Computed values

tetragonal WGeSi (I4mm), (110) slab, slab thickness = 11.6 Å
functional: PBEsol
density of states within about 0.2 eV of the Fermi level: 0.630 states/eV per atom

rhombohedral ordered Mg0.5Hg0.5S (R3m), (11-20) slab, slab thickness = 6.2 Å
functional: PBE
electron affinity: 4.13 eV

TaWSi2C4 (P3m1), neutral Ta vacancy, 32-atom cell
functional: PBE
mean outward shift of the defect site's first shell of neighbours: 0.001 Å
largest shift of a host atom: 0.155 Å

NbW2MoS8 (P-6m2), neutral Nb interstitial, 36-atom cell
functional: PBE+D3(BJ)
density of states within about 0.4 eV of the Fermi level: 0.371 states/eV per atom